We ran r2SCAN on SrPd2Zn9 (I4_1/amd, no. 141) and found that its bulk modulus K is 90 GPa.

When LaRhZn (Pnma, no. 62) is calculated with r²SCAN+rVV10, the bulk modulus K is 93 GPa.